Sr2FeAs2 [No. 72] | r²SCAN+rVV10 | energy advantage of parallel spin alignment over the best alternative arrangement: -15 meV per magnetic atom
K2CrO3 [Cmcm] | r²SCAN | energy advantage of parallel spin alignment over the best alternative arrangement: -110 meV per magnetic atom
TiVF6 [No. 148] | r²SCAN+U | energy advantage of parallel spin alignment over the best alternative arrangement: 8 meV per magnetic atom
Li3EuMoN4 [No. 215] | r²SCAN | energy advantage of parallel spin alignment over the best alternative arrangement: 18 meV per magnetic atom
Na3Gd3Mg2S8 [C2] | GGA-PBE | energy advantage of parallel spin alignment over the best alternative arrangement: -3 meV per magnetic atom
Mn2N [No. 129] | r²SCAN | energy advantage of parallel spin alignment over the best alternative arrangement: -304 meV per magnetic atom
SrLaNiO4 [Cmmm] | r²SCAN | energy advantage of parallel spin alignment over the best alternative arrangement: -75 meV per magnetic atom
NiFeBr4 [No. 4] | r²SCAN+U+rVV10 | energy advantage of parallel spin alignment over the best alternative arrangement: -2 meV per magnetic atom